Calculated properties

When SiV [P213] is calculated with r²SCAN, the net magnetic moment is 0.00 μB per atom.
When In2Sn5V3 [C2/m] is calculated with r²SCAN (remark: the magnetic order is undecided), the net magnetic moment is 0.10 μB per atom.
When Ba2OTe [P4/nmm] is calculated with r2SCAN+rVV10, the net magnetic moment is 0.00 μB per atom.
When Ca2FeLaMnNb2O12Sr [Cc] is calculated with r2SCANh, the net magnetic moment is 0.00 μB per atom.
We ran r²SCAN on CoHgS2 [R3m] and found that its net magnetic moment is 0.00 μB per atom.
We ran r²SCAN on CaLa3Mg5 [P4/nmm] (remark: the magnetic order is undecided) and found that its net magnetic moment is 0.02 μB per atom.
When Cu2Se [P43212] is calculated with r²SCAN, the net magnetic moment is 0.00 μB per atom.
When NiSc2 [I4/mmm] is calculated with r²SCAN, the net magnetic moment is 0.00 μB per atom.